{"compound": "NiAl", "space_group": "Pm-3m", "system": "Zn on Al's site", "method": "r2SCAN", "remark": "not checked against measurements", "defect formation energy relative to the lowest-energy Zn site at the Ni-rich limit where a native defect becomes spontaneous [eV]": 0.00, "defect formation energy relative to the lowest-energy Zn site at the Al-rich limit where a native defect becomes spontaneous [eV]": 0.25, "relative formation energy of Zn (most stable site = 0) at chemical potentials midway between the two limits [eV]": 0.00}
{"compound": "MoSi2", "space_group": "I4/mmm", "system": "substitutional zinc impurity at the molybdenum site", "method": "PBEsol", "remark": "not checked against measurements", "defect formation energy relative to the lowest-energy Zn site at the Mo-rich limit where a native defect becomes spontaneous [eV]": 6.59, "defect formation energy relative to the lowest-energy Zn site at the Si-rich limit where a native defect becomes spontaneous [eV]": 0.00, "relative formation energy of Zn (most stable site = 0) at chemical potentials midway between the two limits [eV]": 2.27}
{"compound": "RuAl", "space_group": "Pm-3m", "system": "substitutional zinc impurity at the ruthenium site", "method": "RPBE", "remark": "not checked against measurements", "defect formation energy relative to the lowest-energy Zn site at the Ru-rich limit where a native defect becomes spontaneous [eV]": 0.74, "defect formation energy relative to the lowest-energy Zn site at the Al-rich limit where a native defect becomes spontaneous [eV]": 0.00, "relative formation energy of Zn (most stable site = 0) at chemical potentials midway between the two limits [eV]": 0.00}
{"compound": "CoSi2", "space_group": "Fm-3m", "system": "Zn on Co's site", "method": "r2SCAN", "remark": "not checked against measurements", "defect formation energy relative to the lowest-energy Zn site at the Co-rich limit where a native defect becomes spontaneous [eV]": 0.35, "defect formation energy relative to the lowest-energy Zn site at the Si-rich limit where a native defect becomes spontaneous [eV]": 0.00, "relative formation energy of Zn (most stable site = 0) at chemical potentials midway between the two limits [eV]": 0.00}
{"compound": "CoSi", "space_group": "P213", "system": "Zn on Co's site", "method": "r2SCAN", "remark": "not checked against measurements", "defect formation energy relative to the lowest-energy Zn site at the Co-rich limit where a native defect becomes spontaneous [eV]": 2.78, "defect formation energy relative to the lowest-energy Zn site at the Si-rich limit where a native defect becomes spontaneous [eV]": 0.00, "relative formation energy of Zn (most stable site = 0) at chemical potentials midway between the two limits [eV]": 1.10}